Computed values

When MoF6 adsorbed on a full inhibitor layer of bis(dimethylamino)dimethylsilane (bound by SiMe2(NMe2)2 + H* → SiC4H12N* + C2H7N; 2.1 per nm²), less one molecule per cell, on amorphous SiO2 with 4.1 OH per nm² (1.45 nm² cell) is calculated with transition-state theory on r²SCAN+rVV10 (remark: not checked against measurements; its electronic state is in doubt; one patch of a glass that a learned potential made; the reference layer relaxed to a lower form; the slab has a lower form; with estimated vibrations), the Arrhenius activation energy of molecular desorption (400 °C) is 0.34 eV, the log10 of the prefactor of molecular desorption in s⁻¹ (400 °C) is 15.3, the log10 of the rate constant of molecular desorption in s⁻¹ (250 °C) is 12.0, the log10 of the rate constant of molecular desorption in s⁻¹ (400 °C) is 12.7 and the log10 of the rate constant of molecular desorption in s⁻¹ (550 °C) is 13.2.